Computed values

| Compound | Theory | Result |
|---|---|---|
| Ga0.5In0.5Sb/AlSb heterojunction on a (001) Ga0.5In0.5Sb substrate | HSE06 + spin-orbit coupling | conduction-band edge of AlSb above that of Ga0.5In0.5Sb 0.632 eV; valence-band edge of Ga0.5In0.5Sb above that of AlSb 0.369 eV; calculated band gap Eg of Ga0.5In0.5Sb 0.241 eV; calculated band gap Eg of AlSb 1.242 eV |
| Al₀.₇₅In₀.₂₅As/Ga₀.₃₁₂₅In₀.₆₈₇₅As heterojunction on a (001) InP substrate | HSE06 + spin-orbit coupling | conduction-band edge of Ga0.3125In0.6875As above that of Al0.75In0.25As -0.915 eV; valence-band edge of Al0.75In0.25As above that of Ga0.3125In0.6875As -0.360 eV; calculated band gap Eg of Al0.75In0.25As 1.753 eV; calculated band gap Eg of Ga0.3125In0.6875As 0.477 eV |